Simulation summary

CdBi2 (No. 139) was studied in r2SCAN+rVV10 (remark: elastically unstable), where its elastic constant (C11) equals 11.3 GPa, its elastic constant (C12) equals -17.4 GPa, its elastic constant (C13) equals 4.8 GPa, its elastic constant (C33) equals 76.8 GPa, its elastic constant (C44) equals -5.8 GPa and its elastic constant (C66) equals 39.5 GPa.
Within r2SCAN+rVV10, BaSr5Te6 (No. 12) is found to have an elastic constant (C46) of 10.8 GPa.
Within r2SCAN+U+rVV10, Ta2VF12 (P-1) is found to have an elastic constant (C11) of 37.8 GPa, an elastic constant (C12) of 12.2 GPa, an elastic constant (C13) of 12.3 GPa, an elastic constant (C22) of 55.2 GPa, an elastic constant (C23) of 17.9 GPa and an elastic constant (C33) of 37.4 GPa.
Pb(N3)Cl (No. 11) was studied in r²SCAN, where its elastic constant (C44) equals 29.4 GPa, its elastic constant (C55) equals 16.5 GPa, its elastic constant (C66) equals 26.0 GPa, its elastic constant (C15) equals -7.6 GPa, its elastic constant (C25) equals 1.4 GPa and its elastic constant (C35) equals -4.8 GPa.